First-principles data

Be<sub>2</sub>FrBO<sub>3</sub>F<sub>2</sub> in R32 was studied in HSE06, where its calculated largest energy gap near the Fermi level equals 7.283 eV and its calculated E<sub>LUMO</sub> − E<sub>HOMO</sub> equals 7.283 eV.